First-principles data

## hydroxylated α-Al2O3(0001) surface with 15.3 bridging OH groups per nm², band of the symmetric C-H stretch of CH3 bonded to O (one mode per cell) at the reacting site after the step O-H* + Hf(MeCp)2Me(OMe) → O-Hf(MeCp)2(OMe)* + CH4, slab model with a cell area of 1.4 nm²
PBEsol results
remark: the product may have lower forms
mean internuclear distance r of the bonds taking part in the stretch: 1.113 Å

## hydroxylated monoclinic HfO2(001), with 7.6 bridging OH per nm², band of the antisymmetric Hf-O stretch of O bonded to three Hf (mixed with the bend of OH bonded to three Hf; skeletal bend at Hf bonded to six O; the highest in wavenumber of 3 such; one mode per cell) at the reacting site after the step O-H* + HfCl4 → O-HfCl3* + HCl, 1.1 nm² cell
PBEsol results
remark: the product may have lower forms
mean internuclear distance r of the bonds taking part in the stretch: 2.097 Å

## chlorine-covered 2×1 silicon (001) surface, band of the symmetric Si-Cl stretch of Cl bonded to Si (mixed with the Ge-Si stretch of Si bonded to three Cl and Ge; skeletal bend at Si bonded to three Cl and Ge; one mode per cell) at the reacting site after the step SiCl2(g) + Cl* → SiCl3* (at a surface Ge atom next to Si), slab model with a cell area of 2.4 nm²
rev-vdW-DF2 results
remark: the product may have lower forms
mean internuclear distance r of the bonds taking part in the stretch: 2.053 Å

## TiN(111), with a full layer of NH in the places of the next N, band of the antisymmetric Ti-N stretch of NH bonded to three Ti (mixed with the skeletal bend at NH bonded to three Ti; 6 modes per cell), 0.9 nm² cell
rev-vdW-DF2 results
remark: an idealized termination
mean internuclear distance r of the bonds taking part in the stretch: 2.037 Å

## α-cristobalite SiO2(101) surface with 4.9 single silanol groups per nm², band of the O-H stretch of OH bonded to Hf and Si (one mode per cell) at the reacting site before the step Hf-O-H* + SiCl4 → Hf-O-SiCl3* + HCl (earlier: HfCl4 binds at O-H and loses Cl as HCl, then H2O replaces the grafted group's Cl with OH, releasing HCl (three times)), slab model with a cell area of 1.6 nm²
r2SCAN+rVV10 results
mean internuclear distance r of the bonds taking part in the stretch: 0.969 Å
interatomic force constant along the bond axis, from the Cartesian Hessian: 46.2 eV/Å²

## clean AlN(10-10), band of the free N-H stretch of weakly hydrogen-bonded NH2 bonded to Al and N (one mode per cell) at the reacting site after the step N2H4(g) → N2H3* + H* (at two bonded surface atoms (bare Al and bare N)), slab model with a cell area of 1.2 nm²
rev-vdW-DF2 results
remark: the product may have lower forms
mean internuclear distance r of the bonds taking part in the stretch: 1.028 Å

## 4H-SiC(0001), with one H on each top Si atom, band of the symmetric Mo-O stretch of O bonded to Mo (one mode per cell) at the reacting site after the step Si-H* + MoO2Cl2 → Si-MoO2Cl* + HCl, 1.0 nm² cell
PBEsol results
remark: the product may have lower forms
mean internuclear distance r of the bonds taking part in the stretch: 1.683 Å

## β-Si3N4(0001) with NH2 and NH coverages of 6.0 and 6.0 nm⁻², band of the antisymmetric Si-N stretch of NH bonded to two Si (one mode per cell) at the reacting site before the step N-H* + Hf(OMe)4 → N-Hf(OMe)3* + MeOH, slab model with a cell area of 1.5 nm²
r2SCAN+rVV10 results
mean internuclear distance r of the bonds taking part in the stretch: 1.709 Å
interatomic force constant along the bond axis, from the Cartesian Hessian: 20.4 eV/Å²

## Ge(110) slab with H atoms on the remaining surface sites, band of the Ge-H stretch of GeH bonded to three Ge (2 modes per cell) at the reacting site after the step GeH4(g) → GeH3* + H* (at two bonded surface atoms (bare Ge and bare Ge)), slab model with a cell area of 1.4 nm²
rev-vdW-DF2 results
remark: the product may have lower forms
mean internuclear distance r of the bonds taking part in the stretch: 1.560 Å

## hydroxylated (0001)-oriented wurtzite ZnO surface with 5.6 × 10¹⁴ bridging OH/cm², band of the O-H stretch of OH bonded to three Zn (one mode per cell) at the reacting site after the step O-H* + MoO2Cl2 → O-MoO2Cl* + HCl, slab model with a cell area of 1.1 nm²
r2SCAN+rVV10 results
remark: the slab has an unscreened polarization field; the product may have lower forms
mean internuclear distance r of the bonds taking part in the stretch: 0.963 Å
interatomic force constant along the bond axis, from the Cartesian Hessian: 49.5 eV/Å²

## InP(100)-(2×2), ending in P dimers with one H each, band of the P-H stretch of PH bonded to two In and P (4 modes per cell), 1.4 nm² cell
rev-vdW-DF2 results
mean internuclear distance r of the bonds taking part in the stretch: 1.429 Å

## clean AlAs(110), band of the antisymmetric C-H stretch of CH3 bonded to C (6 modes per cell) at the reacting site after the step AsH2C(CH3)3(g) → AsHC(CH3)3* + H* (at two bonded surface atoms (bare Al and bare As)), slab model with a cell area of 1.4 nm²
PBEsol results
remark: the product may have lower forms
mean internuclear distance r of the bonds taking part in the stretch: 1.106 Å